Simulation summary

ωB97X-D3(BJ) gives gaseous As(OH)⁺ (doublet, cation of: hydroxoarsenic) an E_ZPE of 0.335 eV.

DFT-r2SCAN predicts that an O atom (bonded to 3 In; to 4 In without the defect; 2.43 Å from the defect) at an O vacancy (charge +2; the missing O was bonded to 3 In; nearest metals In at 2.2 Å, In at 2.2 Å, In at 2.8 Å, In at 3.3 Å and In at 3.6 Å) in amorphous In-Zn oxide (In:Zn = 2:1) (remark: not checked against measurements; a learned potential made the glass; includes a lasting rearrangement of the glass; without the cell's charged background, about 0.2 eV higher per unit of positive charge; with the core hole its sign may differ) has an initial-state contribution to the O 1s binding energy shift from the average over O atoms in the defect-free film of 0.01 eV and an O 1s BE shift (initial state only, same atom, defective minus pristine) of -0.26 eV.